DFT-PBEsol run on tetragonal Co2ZrGe2 (cobalt zirconium germanide) (#139), (100) facet, 7.5 Å film finished: work function = 4.52 eV
DFT-PBEsol run on cubic manganese metal (#217), substitutional silver dopant (Ag(Mn)) (site 4 of 4), 1 in 29 (remark: doubtful: the cells may be in different spin or electronic states, so their differences needn't come from the stated change) finished: density of states within about 0.4 eV of the Fermi level = 1.308 states/eV per atom, spin polarisation near the Fermi level = 2.91 %, net spin moment of the cell = 6.931 μB, largest spin moment on one atom = 2.249 μB
DFT-PBEsol run on tetragonal VW2GeSi5(110) (#107), 4.5 Å film finished: calculated band gap = 0.00 eV
DFT-PBEsol run on cubic BaIrP (barium iridium phosphide) (#198), neutral interstitial xenon atom (Xe(i)), 48-atom cell, from the pure elements finished: formation energy = 7.35 eV
WC run on orthorhombic Cs2TlSb (cesium thallium antimonide) (#44), (010) facet, 9.4 Å film finished: surface energy = 0.28 J/m²
r2SCAN+SOC run on ZrTi2Nb6 (C2/m), (110) surface, 8.3 Å film finished: surface energy = 2.26 J/m²
DFT-r2SCAN run on monoclinic Ca4SnGeTe6 (#12) finished: volume = 31.8 Å³ per atom
DFT-PBEsol run on monoclinic Ca2SnGeTe4 (#10), antimony at the tin position (Sb(Sn)), 1 in 4 (remark: doubtful: the cell isn't fully relaxed) finished: net spin moment of the cell = 0.184 μB, largest spin moment on one atom = 0.054 μB
DFT-PBEsol run on trigonal CsLiTeCl6 (#149) finished: elastic constant C44 = 6.68 GPa, Poisson's ratio (Hill average) = 0.327, longitudinal speed of sound in a polycrystal = 2.787 km/s, transverse speed of sound in a polycrystal = 1.412 km/s, elastic Debye temperature = 148.3 K
GAM run on tetragonal Y3Ge2 (yttrium germanide) (#127) finished: density of states within about 0.2 eV of the Fermi level = 0.985 states/eV per atom
MACE-MPA-0 (machine-learned potential) run on tetragonal CaCuAs (calcium copper arsenide) (#109), (110) facet, 7.2 Å film finished: surface energy = 0.80 J/m²
DFT-r2SCAN run on monoclinic La5As3PSb (#8) (remark: doubtful: it includes the strain energy of another functional's geometry) finished: energy of mixing from La5P4Sb and La5As4Sb in the C2/m structure = 1.782 meV/atom
r2SCAN+rVV10 run on orthorhombic GaAlNAs(110) (#17), 3.6 Å film finished: electron affinity = 3.16 eV
r2SCAN+D3(BJ) run on Mg2La3In4 (C2/m), (010) surface, 5.0 Å film (remark: doubtful: it includes the strain energy of another functional's geometry) finished: surface energy = 1.07 J/m²
DFT-PBEsol run on orthorhombic intermetallic Sc2Ru3In (#65) finished: bulk modulus = 167 GPa
DFT-PBEsol run on Ba2SrS3 (barium strontium sulfide), thin (100)-oriented layer, about 11 Å thick ({110} on the underlying cubic axes), with Pb for the outermost Ba finished: ionization energy = 4.79 eV
DFT-HSE06 run on tetragonal intermetallic Ta3W (#123), neutral tantalum-site vacancy (V(Ta)) (next to 8 Ta), 32-atom cell, W-rich (remark: doubtful: it includes the strain energy of another functional's geometry) finished: formation energy = 2.84 eV
DFT-PBEsol run on Eu2Ag2PAs (P-6m2) (remark: doubtful: the average over energy may be far from the value at the Fermi level itself, and can even change the other way) finished: density of states within about 0.4 eV of the Fermi level = 2.360 states/eV per atom
DFT-r2SCAN run on tetragonal intermetallic AgIn5 (#140), tin at the indium position (Sn(In)) (9-fold site), 1 in 20 finished: lattice constant a = 7.179 Å, lattice constant c = 11.66 Å, mean distance from the doped site to its 9 nearest neighbours = 3.199 Å, change in volume per atom = -0.035 %
DFT-r2SCAN run on SrSnO3 (Imma), Si substituting for Sn, 8.33% Si finished: calculated widest gap near the Fermi level = 2.421 eV, calculated gap between filled and empty levels = 2.421 eV; vs expt.: undoped SrSnO3 (orthorhombic perovskite, Pnma): band gap 4.27 eV (indirect)
DFT-PBEsol run on In2Al4P5As (P3m1) finished: bulk modulus = 77 GPa
DFT-HSE06 run on triclinic Pb3Cd4S5Se2 (#1), aluminum at the lead position (Al(Pb)) (site 3 of 3), 1 in 6 (remark: doubtful: it includes the strain energy of another functional's geometry) finished: substitution energy = 0.01 eV
PET-OMat-S (machine-learned potential) run on rhombohedral intermetallic Zr2VCu3 (#166) finished: volume = 15.6 Å³ per atom
DFT-r2SCAN run on tetragonal intermetallic Hf4CoBi2(100) (#140), 10.9 Å film finished: density of states within about 0.2 eV of the Fermi level = 0.937 states/eV per atom
MS0 run on trigonal ZrNbCAs (#164), neutral arsenic antisite on the carbon site (As(C)) (next to 6 Nb), 32-atom cell, from the pure elements (remark: doubtful: it includes the strain energy of another functional's geometry) finished: formation energy = 1.24 eV
SevenNet-0 (machine-learned potential) run on cubic intermetallic PdCu4In (#216), neutral interstitial hydrogen atom (H(i)), 24-atom cell, from the pure elements finished: formation energy = 0.15 eV
mTASK run on pyrite platinum dinitride, manganese at the platinum position (Mn(Pt)), 1 in 16 finished: net spin moment of the cell = 3.002 μB, largest spin moment on one atom = 3.684 μB
rev-vdW-DF2 run on Heusler HfAu2In, cadmium at the indium position (Cd(In)), 1 in 8 finished: density of states within about 0.4 eV of the Fermi level = 0.291 states/eV per atom
PET-OMat-S (machine-learned potential) run on trigonal InAl3As3Sb (#156) finished: shear modulus (Hill average) = 30.27 GPa, Young's modulus (Hill average) = 76.83 GPa, elastic constant C11 = 97.82 GPa, elastic constant C12 = 37.56 GPa, elastic constant C13 = 28.54 GPa, elastic constant C33 = 114.2 GPa
r2SCAN+D3(BJ) run on monoclinic intermetallic TaZn2Al5 (#12), hafnium at the tantalum position (Hf(Ta)), 1 in 4 finished: density of states within about 0.4 eV of the Fermi level = 0.339 states/eV per atom
optB86b-vdW run on tetragonal UIrSi3 (uranium iridium silicide) (#107), neutral silicon antisite on the iridium site (Si(Ir)), 25-atom cell, from the pure elements (remark: doubtful: it includes the strain energy of another functional's geometry) finished: formation energy = 3.41 eV
DFT-HSE06 run on monoclinic BaPt2Sb2 (barium platinum antimonide) (#12), (110) facet, 14.3 Å film finished: density of states within about 0.2 eV of the Fermi level = 0.370 states/eV per atom